First-principles data

DFT-r2SCAN gives NaCl-type ZrAs (spin polarization neglected) a density of 6.78 g/cm³, a cohesive energy of 5.54 eV/atom and a states at Fermi level of 0.505 per eV per atom.
DFT-r2SCAN predicts that GdCo2Ga (space group Pmma, orthorhombic) has a density of 8.63 g/cm³, an energy above competing phases of 35 meV/atom, a cohesive energy of 4.40 eV/atom and a states at Fermi level of 0.71 per eV per atom.
DFT-r2SCAN gives BaSrCaMoO6 (space group F-43m, cubic) a density of 5.27 g/cm³, an energy above competing phases of 37 meV/atom and a cohesive energy of 5.75 eV/atom.
DFT-r2SCAN gives ZrMn6GaSi5 (space group P-6m2, hexagonal) a density of 6.08 g/cm³, an energy above competing phases of 61 meV/atom, a cohesive energy of 4.32 eV/atom and a states at Fermi level of 0.21 per eV per atom.
r2SCAN+rVV10 gives La2CdSe4 (space group Fd-3m) a density of 5.23 g/cm³, an energy above competing phases of 124 meV/atom and a cohesive energy of 4.71 eV/atom. When La2CdSe4 (Th3P4 type, I-43d) is measured, the density is 6.5 g/cm³.
r2SCAN+rVV10 gives MgZn4Te5 (space group I-4m2, tetragonal) a density of 5.27 g/cm³, an energy above competing phases of 10 meV/atom and a cohesive energy of 2.73 eV/atom.
DFT-r2SCAN gives Zn2GeAs4 (space group Pnma) a density of 5.50 g/cm³, an energy above competing phases of 59 meV/atom and a cohesive energy of 2.78 eV/atom.
r2SCAN+rVV10 gives Zn2SnS4 (space group I-42m, tetragonal) a density of 4.07 g/cm³, an energy above competing phases of 49 meV/atom and a cohesive energy of 3.46 eV/atom.
DFT-r2SCAN gives MgPdAl (space group Pnma, orthorhombic) a density of 5.25 g/cm³, a cohesive energy of 3.78 eV/atom and a states at Fermi level of 0.319 per eV per atom.
revTPSS predicts that Ba2ZnGa (space group P21/m, monoclinic) has a density of 5.10 g/cm³ and a states at Fermi level of 0.81 per eV per atom.
r2SCAN+rVV10 gives MgHgO2 (space group R-3m) a density of 8.12 g/cm³, an energy above competing phases of 1 meV/atom and a cohesive energy of 3.80 eV/atom.
r2SCAN+D4 gives Zr5As2Te4 (space group R-3m, rhombohedral) a density of 6.86 g/cm³, an energy above competing phases of 14 meV/atom and a states at Fermi level of 0.28 per eV per atom.
DFT-r2SCAN gives Rb3MnBr5 (space group I4/mcm, tetragonal) a density of 3.64 g/cm³, an energy above competing phases of 3 meV/atom and a cohesive energy of 3.11 eV/atom.
r2SCAN+rVV10 gives Ba5Bi2O2 (space group C2/m, monoclinic) a density of 6.13 g/cm³, an energy above competing phases of 89 meV/atom and a cohesive energy of 4.32 eV/atom.
r2SCAN+rVV10 predicts that Zn5Te4Se (space group P3m1) has a density of 5.64 g/cm³, an energy above competing phases of 23 meV/atom and a cohesive energy of 2.68 eV/atom.
DFT-r2SCAN predicts that Ag2CuSbTe4 (space group I-42m) has a density of 6.04 g/cm³, an energy above competing phases of 50 meV/atom, a cohesive energy of 2.71 eV/atom and a states at Fermi level of 0.33 per eV per atom.
r2SCAN+rVV10 gives wurtz-stannite Ag2CdSiS4 a density of 4.60 g/cm³, an energy above competing phases of -7 meV/atom and a cohesive energy of 3.66 eV/atom.
DFT-r2SCAN gives Ca2Rh3Si5 (space group C2/c) a density of 5.35 g/cm³, an energy above competing phases of 7 meV/atom, a cohesive energy of 5.23 eV/atom and a states at Fermi level of 0.28 per eV per atom.
r2SCAN+rVV10 predicts that AgPbBiTe3 (space group Imm2) has a density of 8.16 g/cm³, an energy above competing phases of 46 meV/atom, a cohesive energy of 2.97 eV/atom and a states at Fermi level of 0.06 per eV per atom.
DFT-r2SCAN gives RbC8 (space group Fddd) a density of 2.51 g/cm³, an energy above competing phases of -23 meV/atom, a cohesive energy of 6.91 eV/atom and a states at Fermi level of 0.20 per eV per atom.
DFT-r2SCAN gives Mn4SbAs3 (space group P-6m2, hexagonal) a density of 6.36 g/cm³, an energy above competing phases of 27 meV/atom, a cohesive energy of 3.37 eV/atom and a states at Fermi level of 0.42 per eV per atom.
DFT-r2SCAN gives AlGe (space group Pnnm, orthorhombic) a density of 3.86 g/cm³, an energy above competing phases of 43 meV/atom and a cohesive energy of 3.69 eV/atom.
DFT-PBEsol gives layered perovskite Sr2MoO4 (space group I4/mmm) a density of 5.78 g/cm³, an energy above competing phases of 5 meV/atom and a states at Fermi level of 0.34 per eV per atom.
DFT-r2SCAN gives Sr2SiO4 (space group Pnma, orthorhombic) a density of 3.96 g/cm³, an energy above competing phases of 53 meV/atom and a cohesive energy of 6.05 eV/atom. When it is measured, the density is 4.5 g/cm³ (orthorhombic, 298 K).
r2SCAN+rVV10 predicts that Nb2Au3 (space group I4/mmm, tetragonal) has a density of 14.97 g/cm³, an energy above competing phases of 38 meV/atom, a cohesive energy of 5.14 eV/atom and a states at Fermi level of 0.65 per eV per atom.
DFT-r2SCAN predicts that Ca4RhZn3 (space group Pmm2) has a density of 3.80 g/cm³, an energy above competing phases of 21 meV/atom, a cohesive energy of 2.60 eV/atom and a states at Fermi level of 0.57 per eV per atom.
HSE06+D3 gives LaSc15In16S48 (space group P1, triclinic) a density of 3.84 g/cm³ and an energy above competing phases of 62 meV/atom.
DFT-r2SCAN gives NdCo2B2 (space group I4/mmm, tetragonal) a density of 7.45 g/cm³, an energy above competing phases of -60 meV/atom and a states at Fermi level of 0.36 per eV per atom.
DFT-r2SCAN gives Sc11Nb3O24 (space group P1, triclinic) a density of 4.45 g/cm³, an energy above competing phases of 8 meV/atom and a cohesive energy of 7.08 eV/atom.
DFT-r2SCAN gives Mo2Ga2C (space group P-3m1, trigonal) a density of 8.00 g/cm³, a cohesive energy of 4.89 eV/atom and a states at Fermi level of 0.74 per eV per atom.
DFT-r2SCAN gives NaYIrO4 (space group Amm2, orthorhombic) a density of 7.53 g/cm³, an energy above competing phases of 42 meV/atom, a cohesive energy of 5.53 eV/atom and a states at Fermi level of 0.19 per eV per atom.
DFT-r2SCAN gives CaNb15N16 (space group Fmm2, orthorhombic) a density of 7.98 g/cm³, an energy above competing phases of 59 meV/atom, a cohesive energy of 6.76 eV/atom and a states at Fermi level of 0.29 per eV per atom.